LaIr3Si2 [P6/mmm, hexagonal] by GGA-PBE -> density of states N(E) averaged over approximately EF ± 0.2 eV 0.253 states/eV per atom
cubic niobium(III) nitride by r²SCAN (remark: doubtful) -> density of states N(E) averaged over approximately EF ± 0.2 eV 0.425 states/eV per atom
In2AsSb [Cm] by r²SCAN -> density of states N(E) averaged over approximately EF ± 0.2 eV 0.396 states/eV per atom
TaCrAlC [P6_3mc, hexagonal] by r²SCAN -> density of states N(E) averaged over approximately EF ± 0.2 eV 0.493 states/eV per atom
hafnium(IV) telluride, 2D form, in-plane εxx = εyy = +1% by GGA-PBE -> density of states N(E) averaged over approximately EF ± 0.2 eV 0.199 states/eV per atom, strain energy Es 1.381 meV atom⁻¹, average in-plane stress (tensile positive) 0.559 N/m
InBAsSb [Pmm2], at 1.5 GPa by GGA-PBEsol -> density of states N(E) averaged over approximately EF ± 0.2 eV 0.394 states/eV per atom, average Fermi velocity 6.987 10⁵ m/s
V6BiN2 [P312, trigonal] by GGA-PBE -> density of states N(E) averaged over approximately EF ± 0.2 eV 0.871 states/eV per atom
TaVN2 [P3m1, trigonal], at p = 3 GPa by GGA-PBEsol -> density of states N(E) averaged over approximately EF ± 0.2 eV 0.402 states/eV per atom, average Fermi velocity 2.645 10⁵ m/s
WIrO6 [P4/mmm, tetragonal], ε_biax = +1% in the (100) plane by LDA -> density of states N(E) averaged over approximately EF ± 0.2 eV 0.412 states/eV per atom
HfZrNbN3 [Imm2, orthorhombic], ε_biax = +0.8% in the (001) plane by r²SCAN -> density of states N(E) averaged over approximately EF ± 0.2 eV 0.323 states/eV per atom
SnSi2 [I4/mmm, tetragonal] by GGA-PBE -> density of states N(E) averaged over approximately EF ± 0.2 eV 0.469 states/eV per atom, average Fermi velocity 11.90 10⁵ m/s, relative total energy (Imm2 phase taken as zero) 267.3 meV atom⁻¹
LaCu2 [P6/mmm, hexagonal] by GGA-PBEsol -> density of states N(E) averaged over approximately EF ± 0.2 eV 0.607 states/eV per atom, average Fermi velocity 5.447 10⁵ m/s
1T-platinum ditelluride by PBE+D3(BJ) -> density of states N(E) averaged over approximately EF ± 0.2 eV 0.420 states/eV per atom, G_Hill 42.54 GPa, Hill-averaged Young's modulus 106.8 GPa, C11 164.7 GPa, C12 53.47 GPa, C13 46.36 GPa
La2PtAgGe2 [P-6m2, hexagonal] by LAK -> density of states N(E) averaged over approximately EF ± 0.2 eV 0.424 states/eV per atom
KGdIr2Se6 [P4/mmm, tetragonal] by GGA-PBE -> density of states N(E) averaged over approximately EF ± 0.2 eV 0.789 states/eV per atom, spin polarization near the Fermi level -3.01 %
Ti2NF2Cl [Pmmm, orthorhombic] by AM05 -> density of states N(E) averaged over approximately EF ± 0.2 eV 0.421 states/eV per atom
LiBiSe3 [R-3c, rhombohedral] by RPBE+D3 -> density of states N(E) averaged over approximately EF ± 0.2 eV 0.556 states/eV per atom
Ca2HgSb [Fm-3m] by GGA-PBEsol -> density of states N(E) averaged over approximately EF ± 0.2 eV 0.749 states/eV per atom, average Fermi velocity 5.678 10⁵ m/s, G_Hill 13.72 GPa, Hill-averaged Young's modulus 36.99 GPa, C11 49.93 GPa, C12 35.93 GPa
YSn3 [Fm-3m, cubic] by LDA -> density of states N(E) averaged over approximately EF ± 0.2 eV 0.714 states/eV per atom, average Fermi velocity 6.079 10⁵ m/s
CrZn2Te3 [Imm2, orthorhombic] by GGA-PBEsol -> density of states N(E) averaged over approximately EF ± 0.2 eV 0.411 states/eV per atom, spin polarization near the Fermi level 100 %, maximum local spin moment 4.180 μB
TiReS4 [P-6m2, hexagonal], at the lattice parameters of WReS4 by LDA -> density of states N(E) averaged over approximately EF ± 0.2 eV 0.783 states/eV per atom, maximum local spin moment 0.000 μB
KBa6Sc [P-6m2, hexagonal] by GGA-PBE -> density of states N(E) averaged over approximately EF ± 0.2 eV 1.996 states/eV per atom
HfSnSe2Te2, 2D form by GGA-PBE (remark: doubtful) -> density of states N(E) averaged over approximately EF ± 0.2 eV 0.193 states/eV per atom
fcc columbium by rev-vdW-DF2 -> density of states N(E) averaged over approximately EF ± 0.2 eV 1.518 states/eV per atom, average Fermi velocity 5.149 10⁵ m/s